Simulation summary

| Formula | Space group | Case | Functional | Remark | Result |
|---|---|---|---|---|---|
| alpha-Al2O3 | - | C–vacancy defect pair (C_{O}–V_{O}), spin state with total moment 1 μB for defect charge -1 and 0 μB for defect charge -2, metastable form of the defect at charge -1 | HISS | such values missed their lab check | relaxation energy (charge -1, from the geometry of charge -2) 1.41 eV; Huang Rhys factor (charge -1, from the geometry of charge -2) 22; effective phonon energy (charge -1, along the -1/-2 configuration coordinate) 54 meV; relaxation energy (charge -2, from the geometry of charge -1) 1.50 eV; Huang Rhys factor (charge -2, from the geometry of charge -1) 23; effective phonon energy (charge -2, along the -1/-2 configuration coordinate) 58 meV |
| monoclinic HfO2 | P21/c | N–Ta defect pair (N_{O}–Ta_{Hf}), on O bonded to 4 Hf at 2.20 Å on average, magnetization 1 μB per cell at charge +1 and 0 μB per cell at charge 0, not the lowest-energy form at charge +1 | HSE06 hybrid DFT | one charge is never the lowest (negative U); such values missed their lab check | relaxation energy (charge +1, from the geometry of charge 0) 1.14 eV; Huang Rhys factor (charge +1, from the geometry of charge 0) 36; effective phonon energy (charge +1, along the +1/0 configuration coordinate) 27 meV; relaxation energy (charge 0, from the geometry of charge +1) 1.30 eV; Huang Rhys factor (charge 0, from the geometry of charge +1) 37; effective phonon energy (charge 0, along the +1/0 configuration coordinate) 31 meV |
| 4H-SiC | - | P–C defect pair (P_{C}–C_{i}), at the h site of C, total magnetic moment 0 μ_B for q = +1 and 1 μ_B for q = 0 | r2SCAN meta-GGA | may be a broken-symmetry spin state; it has rearranged away from the named sites; such values missed their lab check | relaxation energy (charge +1, from the geometry of charge 0) 1.20 eV; Huang Rhys factor (charge +1, from the geometry of charge 0) 29; effective phonon energy (charge +1, along the +1/0 configuration coordinate) 40 meV; relaxation energy (charge 0, from the geometry of charge +1) 0.51 eV; Huang Rhys factor (charge 0, from the geometry of charge +1) 9.1; effective phonon energy (charge 0, along the +1/0 configuration coordinate) 50 meV |
| hexagonal GaN | - | Ca–P defect pair (Ca_{Ga}–P_{N}), spin state with total moment 0 μB for defect charge +3 and 1 μB for defect charge +2, metastable form of the defect at charge +3 | HISS | it has rearranged away from the named sites; one charge is never the lowest (negative U); the same atoms are lower as another defect; such values missed their lab check | relaxation energy (charge +3, from the geometry of charge +2) 0.64 eV; Huang Rhys factor (charge +3, from the geometry of charge +2) 17; effective phonon energy (charge +3, along the +3/+2 configuration coordinate) 31 meV; relaxation energy (charge +2, from the geometry of charge +3) 0.71 eV; Huang Rhys factor (charge +2, from the geometry of charge +3) 20; effective phonon energy (charge +2, along the +3/+2 configuration coordinate) 32 meV |
| alpha-quartz SiO2 | P3221 | P–H defect pair (P_{Si}–H_{i}), spin state with total moment 0 μB for defect charge 0 and 1 μB for defect charge -1 | DD-r²SCAN | one charge is never the lowest (negative U); such values missed their lab check | relaxation energy (charge 0, from the geometry of charge -1) 2.51 eV |
| diamond cubic Si | Fd-3m | B on Si's site next to S on Si's site, net spin 0 μB at charge +1 and 1 μB at charge 0 | HISS | such values missed their lab check | relaxation energy (charge +1, from the geometry of charge 0) 0.07 eV; Huang Rhys factor (charge +1, from the geometry of charge 0) 2.4; effective phonon energy (charge +1, along the +1/0 configuration coordinate) 31 meV; relaxation energy (charge 0, from the geometry of charge +1) 0.06 eV; Huang Rhys factor (charge 0, from the geometry of charge +1) 2.1; effective phonon energy (charge 0, along the +1/0 configuration coordinate) 30 meV |
| hexagonal GeO2 | - | P-for-Ge substitution (P_{Ge}), spin state with total moment 1 μB for defect charge 0 and 0 μB for defect charge -1 | HISS | one charge is never the lowest (negative U); such values missed their lab check | relaxation energy (charge 0, from the geometry of charge -1) 1.40 eV; Huang Rhys factor (charge 0, from the geometry of charge -1) 47; effective phonon energy (charge 0, along the 0/-1 configuration coordinate) 25 meV; relaxation energy (charge -1, from the geometry of charge 0) 1.43 eV; Huang Rhys factor (charge -1, from the geometry of charge 0) 46; effective phonon energy (charge -1, along the 0/-1 configuration coordinate) 27 meV |
| h-BN | - | N on the B site (N_{B}), spin state with total moment 0 μB for defect charge 0 and 1 μB for defect charge -1 | HSE06 hybrid DFT | a lower electronic state was found; the same atoms are lower as another defect; such values missed their lab check | relaxation energy (charge 0, from the geometry of charge -1) 2.35 eV |